DFT results

According to HSE06, CaAl$_{2}$O$_{4}$-II has a magnetization M of 0.00 μB per atom.

According to r2SCAN, Mg1 Se2 Tl2 [P$\bar{3}$m1] has a crystal density of 6.94 g cm⁻³ and an atomisation energy per atom of 3.01 eV/atom.

At the r2SCAN level, As1 O1 Tb1 Zn1 [P4/nmm] shows a cell volume per atom of 17.3 Å^3/atom.

According to r2SCAN, Cs1 H1 Nb2 O5 [Pna2$_{1}$] (no spin) has a crystal density of 4.64 g cm⁻³ and an atomisation energy per atom of 5.78 eV/atom.